Within r²SCAN+U, Ni(NO3)2 (nickel nitrate) [R-3] is found to have a nearest-neighbour N–O distance of 1.25 angstrom and a nearest-neighbour Ni–O distance of 2.04 angstrom.
Within r2SCAN meta-GGA, Ti4GaC2 [Cmcm] is found to have a nearest-neighbour Ti–C distance of 2.10 angstrom and a nearest-neighbour Ti–Ga distance of 2.58 angstrom.
Within r²SCAN+rVV10, NaCu3ZrTe4 [P-43m] is found to have a nearest-neighbour Zr–Te distance of 2.67 angstrom, a nearest-neighbour Cu–Te distance of 2.72 angstrom and a nearest-neighbour Na–Te distance of 2.80 angstrom.
Sc2HfCo [Cmcm] was studied in r2SCAN meta-GGA, where its nearest-neighbour Hf–Co distance equals 2.50 angstrom and its nearest-neighbour Sc–Co distance equals 2.63 angstrom.